HSE06 hybrid DFT run on HfO2 in Pca21, vacancy of Hf next to a vacancy of O, charge -1, spin 1/2, on the O site with 3 Hf at a mean 2.10 Å, about C1 symmetry, nucleus: Hf with 8 O at 2.05 to 2.71 Å, 2.71 Å from the atom with the most spin (remark: this charge is never the stable one; the electron may be partly the host's own; the isotropic part lacks core polarization) finished: isotropic hyperfine coupling constant of ¹⁷⁷Hf = -8.09 MHz, ¹⁷⁷Hf anisotropic hyperfine parameter b (A∥ = a + 2b) = -0.40 MHz